Computed values

Task: estimate the DFT-HSE06 result for Bi2TeS2 (R3m).
Answer: calculated band gap 1.15 eV

Q: What does DFT-HSE06 give for Al2UO6 (C2/m)?
A: The calculated band gap is 3.17 eV.

Task: estimate the DFT-HSE06 result for Rb3Li2ZnF9 (P-3m1).
Answer: calculated band gap 0.28 eV

Q: What does DFT-HSE06 give for Sr4CeHfO8 (P2/m)?
A: The calculated band gap is 4.34 eV.